Simulation summary

- Hf2TiS5Se, Sb substituting for Hf (next to 6 S) in a sheet, 16.7% Sb: r2SCAN meta-GGA computed HOMO-LUMO gap 0.000 eV
- BaLa2RuO6 [R-3], neutral Ba-on-La antisite, 40-atom cell: HSE06 hybrid DFT computed HOMO-LUMO gap 1.441 eV, total spin moment per cell 9 μ_B, highest spin moment of any atom 1.900 μ_B
- Ga1 In5 N6 [P2], point defect Sn<sub>In</sub> (site 2 of 3), site fraction 1/10: SG4 computed HOMO-LUMO gap 0.000 eV
- ordered GaP<sub>0.2</sub>As<sub>0.6</sub>Sb<sub>0.2</sub> [Cm], point defect Sn<sub>Sb</sub>, site fraction 1/5: DFT (PBEsol) computed HOMO-LUMO gap 0.000 eV
- Ag1 La3 S7 Sn1 [P6<sub>3</sub>], point defect Cl<sub>S</sub> (site 2 of 3), site fraction 1/14: GW (G₀W₀@r2SCAN) computed HOMO-LUMO gap 1.233 eV
- Cd1 O3 Zn2 [Cc], point defect S<sub>O</sub> (site 1 of 3), site fraction 1/18: DFT (PBEsol) computed HOMO-LUMO gap 0.122 eV
- ordered Ga<sub>0.5</sub>Al<sub>0.5</sub>As<sub>0.5</sub>Sb<sub>0.5</sub> [P3m1], point defect As<sub>Sb</sub><sup>0</sup>, periodic cell with 36 atoms: r2SCAN meta-GGA computed HOMO-LUMO gap 0.000 eV
- Cr2 O8 Rb1 Sc1 [C2/m], point defect Cr<sub>i</sub><sup>0</sup>, periodic cell with 36 atoms: GW (G₀W₀@r2SCAN) computed HOMO-LUMO gap 1.863 eV
- wurtzite-stannite CZGS [Pmn2<sub>1</sub>], point defect Ir<sub>Ge</sub>, site fraction 1/4: r2SCAN+D3(BJ)-ATM computed HOMO-LUMO gap 0.000 eV
- Ba3 N2 Ni1 O1 [P4/mmm], point defect V<sub>O</sub><sup>0</sup>, periodic cell with 28 atoms: LC-ωPBE computed HOMO-LUMO gap 3.789 eV, total spin moment per cell 8 μ_B, highest spin moment of any atom 1.226 μ_B
- C1 Ge3 Si4 [I-42m], point defect N<sub>C</sub>, site fraction 1/8: DFT (PBEsol) computed HOMO-LUMO gap 0.000 eV
- Ga8Te4SeS3 [Pm], neutral H interstitial, 32-atom cell: HSE06+D3(BJ) computed HOMO-LUMO gap 0.000 eV
- rock-salt tin(II) telluride [Fm-3m], point defect Ir<sub>Sn</sub>, site fraction 1/16: HSE06 hybrid DFT (remark: doubtful: a hybrid seldom loses a moment, so this one has probably kept a false state from its start) computed HOMO-LUMO gap 0.000 eV, total spin moment per cell 0.000 μ_B, highest spin moment of any atom 0.000 μ_B
- Al3 As5 B1 In1 [R3m]: r2SCAN meta-GGA computed HOMO-LUMO gap 0.000 eV
- CaInAlS4 [Cmcm], neutral Ca-on-In antisite, 28-atom cell: DD-RSH-CAM computed HOMO-LUMO gap 0.000 eV
- β-As2Te3 [R-3m], Br substituting for As, 1 in 14: mBEEF computed HOMO-LUMO gap 0.157 eV